When K4AuICl2 [P2/m] is calculated with PBEsol, the heat of formation is -1.40 eV atom⁻¹.

When MoBr6 [R-3] is calculated with sX-LDA, the computed smallest valence-to-conduction band gap at the same k-point is 0.500 eV.

We ran optPBE-vdW on rhombohedral intermetallic LaFeCo<sub>2</sub> [R-3m] and found that its D(E) averaged from about 0.2 eV below to about 0.2 eV above E<sub>F</sub> is 1.194 states/eV per atom, its ⟨v<sub>F</sub>⟩ is 2.220 10⁵ m/s, its degree of spin polarisation around E<sub>F</sub> is -26.41 % and its maximum site-projected spin moment is 1.991 μB.

When CGe4Si [P3m1] is calculated with LDA, the D(E) averaged from about 0.2 eV below to about 0.2 eV above E<sub>F</sub> is 0.089 states/eV per atom.

We ran PBEsol on rhombohedral intermetallic V<sub>4</sub>Pt [R-3m] and found that its V/N is 13.2 Å³/atom.

When orthorhombic Ge2 O8 Sn1 Ti1 [Imm2] is calculated with PET-MAD-S 1.6 (machine-learned potential) (remark: without LO-TO splitting), the highest optical phonon frequency at Γ is 826 cm^-1.

When monoclinic Br4 Hf1 I2 Ru1 [C2/m] is calculated with HSE06+D3 (remark: doubtful), the computed electronic band gap is 2.66 eV.

We ran rSCAN on tetragonal intermetallic V<sub>3</sub>Mo<sub>2</sub>Rh [P4/mmm] (remark: doubtful: it includes the strain energy of another functional's geometry) and found that its heat of formation is -0.22 eV atom⁻¹.